Calculated properties

L12 YAl3 (Pm-3m), (221) surface by r2SCAN meta-GGA → work function 3.8 eV
BiSbS₃ (Pnma) by r²SCAN+rVV10 → energy of formation -0.4 eV per atom
Ni₁₃Pt₈Si₂B₆ (Fm3̄m) by r2SCAN meta-GGA → calculated band gap 0.0 eV
HfPt6Ag (P4/mmm) by r2SCAN meta-GGA (remark: +0.43 eV on another face) → adsorption energy of H less that of OH by r2SCAN -0.46 eV
Hf₂TiTa₅Au₂ intermetallic (Pmma) by r2SCAN meta-GGA → net moment 0.0 μB per atom
SmRu2Ge2 (I4/mmm) by r2SCAN meta-GGA → shear modulus 69 GPa, Young's modulus 178 GPa
Co₆O₇(OH)₅(101) slab (P2₁/m), on: anion by r²SCAN+U → adsorption energy of CH3 on an anion -0.43 eV
Tc₃FeAl₈ intermetallic (P4/mmm) by r2SCAN meta-GGA → energy of formation -0.4 eV per atom
Ta49Si23 (P422) by r2SCAN meta-GGA → shear modulus 116 GPa, Young's modulus 298 GPa
Ca₂Sc₃Ge₄ (calcium scandium germanide) (Pnma) by r2SCAN meta-GGA → energy of formation -0.9 eV per atom
RbLi₄AsI₂ (P4/mmm) by r²SCAN+rVV10 → shear modulus 15 GPa, Young's modulus 37 GPa
Mg₂Ir₅ZnB₂ (magnesium iridium zinc boride) (P4/mbm), neutral magnesium vacancy defect by r2SCAN meta-GGA → change of the net moment by a vacancy 0.00 μB
Ta₄MoS₁₀ (tantalum molybdenum sulfide) (Cm) by r²SCAN+rVV10 → calculated band gap 0.0 eV
NdSmGa₂O₆ (neodymium samarium gallium oxide) (P2₁/m) by r2SCAN meta-GGA → volume 11 Å³ per atom
NiCuZn₂Sb (nickel copper zinc antimonide) (P3m1) by r²SCAN+rVV10 → calculated band gap 0.0 eV
VMnAu2 (P4mm) by r2SCAN meta-GGA (remark: with spin-orbit coupling) → energy above competing phases 55 meV/atom
BaAlSi (barium aluminum silicide) (P2₁3) by r2SCAN meta-GGA → density 3.79 g/cm³, cohesive energy 3.80 eV/atom, states at Fermi level 0.183 per eV per atom
Ba10CuB5N12 (P42/m), (102) surface by r2SCAN meta-GGA (remark: may be polar) → surface energy 0.8 J/m²
Mg₉NiAu₆ intermetallic (Pm3̄m) by r2SCAN meta-GGA → bulk modulus 85 GPa
HgZr₄N₃ (mercury zirconium nitride) (P6₃/mmc), (0001) face by r2SCAN meta-GGA → surface energy 1.7 J/m²
NaSnP (R3m), scheme: MBD-FI, parts: layers by HSE06 without dispersion (on r²SCAN+rVV10's structures) → exfoliation energy in HSE06 without a dispersion term 60.0 meV/Å²
SrAg24Ni7F48 (P-1) by r²SCAN+U → largest atomic moment 1.69 μB, magnetisation 0.06 T, lead of parallel spins over the best other order -50 meV per magnetic atom
Ba7LaMnNb15O48 (P1) by r2SCAN meta-GGA → density 5.52 g/cm³, energy above competing phases 20 meV/atom, cohesive energy 6.61 eV/atom
jeppeite (potassium hexatitanate) by HSE06 hybrid DFT → calculated least direct gap 4.57 eV [experiment: band gap 3.5 eV (powder)]
NaLa10Ru4Rh6Si9 (I4mm) by r2SCAN meta-GGA → density 6.53 g/cm³, energy above competing phases 85 meV/atom, cohesive energy 5.51 eV/atom, states at Fermi level 0.60 per eV per atom
Cs₂ZrW₃O₁₂ (cesium zirconium tungsten oxide) (P4₃32) by r²SCAN, with faces that a learned potential relaxed and DFT didn't → formation energy of a 5 nm particle, from slabs that a learned potential relaxed and DFT didn't -2.528 eV per atom
wolframite-type scandium tantalate by r2SCAN meta-GGA → electronic permittivity 4.66, lowest optical vibration at Γ 116 cm⁻¹, highest vibration at Γ, with the longitudinal shift 835 cm⁻¹
FrLiAl₄Sb₂Te₄ (I4̄m2) by r²SCAN+D4 → shear modulus 19 GPa, Young's modulus 49 GPa
LiMg26Se26I (F-43m) by HSEsol → density 3.33 g/cm³, energy above competing phases 52 meV/atom
chalcopyrite CuGaSe2 (I-42d) by r2SCAN meta-GGA → electronic permittivity by r2SCAN 9.58 [experiment: electronic permittivity 7.3 (298 K, from refractive index squared)]
Os₃IrGaSi₃ (osmium iridium gallium silicide) (R3) by r²SCAN+rVV10 → bulk modulus 229 GPa
NaAgSiS3 (C2221) by HSE06 hybrid DFT → calculated least direct gap 3.18 eV